Calculated properties

r2SCAN run on Ca1 Co4 Ge6 (space group I-42m) finished: plasma frequency = 2.65 eV, rms Fermi velocity = 3.43 ×10⁵ m/s, resistivity times mean free path = 27.1 ×10⁻¹⁶ Ω m², lowest plasma frequency = 1.66 eV, highest plasma frequency = 3.03 eV, resistivity times mean free path along best axis = 21.5 ×10⁻¹⁶ Ω m²
r2SCAN run on Al1 Fe1 H6 K1 (space group P312) finished: mean electron effective mass = 1.50 electron masses
r2SCAN run on Ir1 Pd1 Y2 (space group P4/mmm) finished: field gradient Vzz (Y) = -3.54 ×10²¹ V/m², field gradient's asymmetry (Y) = 0.81, field gradient Vzz (Pd) = 1.12 ×10²¹ V/m², field gradient's asymmetry (Pd) = 0.00, quadrupole coupling size (Pd) = 17.9 MHz, highest NQR line (Pd) = 5.36 MHz
r2SCAN run on Al1 Fe1 Ni1 V1 (space group F-43m) finished: electrons per atom (filled shells, Al 3p) = 2.7, band centre from the Fermi level (filled shells, Al 3p) = -3.60 eV
r2SCAN run on Ho2 Zn17 (space group R-3m) finished: resistivity times mean free path along worst axis = 20.5 ×10⁻¹⁶ Ω m²
r²SCAN+rVV10 run on PuIF (space group P4/nmm) finished: states at the Fermi level = 0.71 per eV per atom
r2SCAN run on CaNiGaSi (space group R3m) finished: states at the Fermi level per eV per atom of its element (Ca 3d) = 0.33, states at the Fermi level per eV per atom of its element (Ni 3d) = 0.36, states at the Fermi level per eV per atom of its element (Ga 4s) = 0.048, states at the Fermi level per eV per atom of its element (Ga 4p) = 0.36, states at the Fermi level per eV per atom of its element (Si 3p) = 0.30
r²SCAN+rVV10 run on Cl4 Os1 Y4 (space group C2/c) finished: energy above hull = 0.0 meV/atom, cohesive energy = 5.26 eV/atom, density = 4.90 g/cm³, formation energy with spin-orbit coupling = -1.790 eV/atom
r²SCAN+rVV10 run on Br5 K2 Li1 Pb1 (space group Cmc2_1) finished: energy above hull = 9 meV/atom, cohesive energy = 3.17 eV/atom, density = 4.10 g/cm³, formation energy with spin-orbit coupling = -1.585 eV/atom
r2SCAN run on La3Pd2Sn7 (space group Cmmm) finished: volume = 26.1 Å³ per atom
r2SCAN run on Co1 Fe6 Pt1 (space group R-3m) finished: magnetisation = 2.29 T, spin polarisation at Fermi level = -31 %
r2SCAN run on FeCo2Ni3 (space group P21/m) finished: states at the Fermi level = 0.88 per eV per atom
r2SCAN run on ordered W0.5Mo0.5B (space group I-4m2) finished: reflectance (450 nm) = 55 %, reflectance (550 nm) = 65 %, reflectance (633 nm) = 62 %, reflectance (650 nm) = 62 %
r²SCAN+rVV10 run on Au1 Bi1 Mg1 (space group F-43m) finished: volume = 24.1 Å³ per atom
r2SCAN run on Zr3NiPt2ZnIn2 (space group Amm2) finished: calculated band gap = 0.00 eV
r2SCAN run on Au2 Bi1 Sn1 (space group R-3m) finished: volume = 24.2 Å³ per atom